Simulation summary

SevenNet-0 (machine-learned potential) predicts that V6Pd2CuAu (space group Amm2, No. 38) (-3% axial strain along [001] at fixed cross-section) (remark: without LO-TO splitting) has a highest-frequency Γ mode without LO–TO splitting of 332 cm^-1.
r²SCAN predicts that YSc5C4 (space group C2/m, No. 12) has a crystal density of 3.438 g/cm3, a nearest-neighbor distance averaged over all atoms of 2.265 Å, a lattice parameter along the a axis of 18.18 Å, a b-axis length of 3.420 Å, a lattice constant c of 5.936 Å and an interaxial angle β in the conventional cell of 108.7 °.
r2SCAN+SOC gives YMg5 (space group P6/mmm, No. 191) a density of states within about 0.2 eV of the Fermi energy of 0.520 states/eV per atom.
PBEsol gives AlIrZn2 (space group I-4m2, No. 119) a bulk modulus B0 of 172 GPa.
HSE06 gives TiVGe (space group I4/mmm, No. 139) (remark: doubtful: it includes the strain energy of another functional's geometry) a relative total energy (P4/nmm phase taken as zero) of 5.60 meV/atom.
r²SCAN gives CaMg5Se6 (space group C2/m, No. 12) a lowest ω_opt(Γ) (< 0 if imaginary) of 94.11 cm^-1, a one-third of the trace of the high-frequency dielectric tensor of 5.691 and a static refractive index n(0) averaged over directions of 2.386.
PBEsol gives Mg4SSe3 (space group Pm-3m, No. 221) a V/N of 19.5 A^3/atom.
HSE06 gives Mg2CdZnSe4 (space group P-4m2, No. 115) (-2% (110) biaxial strain) a calculated E_gap of 2.66 eV.
HISS predicts that Ni3Si (space group Fm-3m) has a density of states within about 0.2 eV of the Fermi energy of 0.379 states/eV per atom and a ⟨vF⟩ of 8.073 10⁵ m/s.
LDA predicts that CdHgSn2Se2 (space group Pm, No. 6) (remark: doubtful: it includes the strain energy of another functional's geometry) has an excess enthalpy over a mechanical mixture of P3m1 HgSnSe and P3m1 CdSnSe of 1.360 meV/atom.
PBEsol predicts that HfZrAuZn (space group P4mm, No. 99) (remark: without LO-TO splitting) has a highest-frequency Γ mode without LO–TO splitting of 174 cm^-1.
r2SCAN+D3(BJ) predicts that La4CuIn3 (space group Pmm2, No. 25) (-0.5% [010] uniaxial strain) has a density of states within about 0.2 eV of the Fermi energy of 0.829 states/eV per atom, a strain energy Es of 0.088 meV/atom and a uniaxial stress σ (positive in tension) of -0.188 GPa.
PBEsol gives YScAl4 (space group F-43m) a formation energy of -0.52 eV per atom.
r²SCAN predicts that Pt2Cu2InSn (space group I4mm, No. 107) has a crystal density of 12.41 g/cm3, a nearest-neighbor distance averaged over all atoms of 2.645 Å, a lattice parameter along the a axis of 3.776 Å, a lattice constant c of 14.09 Å and an avg. NN distance at the Pt site (9 neighbors) of 2.690 Å.
RPA@PBEsol predicts that Ir3Rh (space group Pm-3m, No. 221) (remark: doubtful: it includes the strain energy of another functional's geometry) has a formation energy of -0.02 eV per atom.
r²SCAN gives La5Ga (space group Cmmm, No. 65) a formation energy of -0.17 eV per atom.
LDA gives CdHg2SeTe2 (space group P3m1) a bulk modulus B0 of 48 GPa.
HISS gives HfZrIn (space group P4/nmm, No. 129) a density of states within about 0.2 eV of the Fermi energy of 0.633 states/eV per atom.
PET-OMAD-S+D3(BJ) (machine-learned potential) gives cesium dibromoiodide (space group R-3m, No. 166) a V/N of 35.1 A^3/atom.
PBEsol gives Zn2C3 (space group C2/m) a formation energy of 0.65 eV per atom.
MS-B86bl gives SrCaPb2TeS3 (space group Pm, No. 6) a formation energy of -1.18 eV per atom.
LDA predicts that Sc2SbAs (space group R-3m) has a V/N of 21.3 A^3/atom.
r2SCAN+D4 gives ZnH2CdO2Cl2 (space group P3m1, No. 156) a total (electronic + ionic) dielectric constant of 9.7.
HSE06 gives InBiO3 (space group R-3) a calculated E_gap of 2.84 eV.
PET-MAD-S 1.6+D3(BJ) (machine-learned potential) gives NaCu2PSe4 (space group I-42m, No. 121) a lowest ω_opt(Γ) (< 0 if imaginary) of 40.71 cm^-1.
r2SCAN+SOC gives BaSrNb2O6 (space group Fm-3m, No. 225) (pressurized to 7.5 GPa) a V/N of 13.0 A^3/atom.
PBEsol gives Hf2ZrRu3Fe3Si3 (space group Imm2) a polycrystalline transverse sound velocity of 3.252 km/s and a Debye temperature ΘD from the average sound velocity of 453.8 K.
PBEsol predicts that Rb2KNbO4 (space group I-42m, No. 121) has a lattice parameter along the a axis of 5.675 Å, a lattice constant c of 11.44 Å, a crystal density of 3.306 g/cm3 and a nearest-neighbor distance averaged over all atoms of 2.184 Å.
PBEsol gives ThNCl (space group R-3m) a total (electronic + ionic) dielectric constant of 11.8.
MACE-MPA-0 (machine-learned potential) predicts that MnPd5 (space group Cmmm) has a bulk modulus B0 of 142 GPa.
vdW-DF2 predicts that WMoN (space group P4/nmm) has a V/N of 12.9 A^3/atom.
r²SCAN predicts that RbLiCdSeS (space group C2221) has an average nearest-neighbor distance around Se (CN = 4) of 2.666 Å.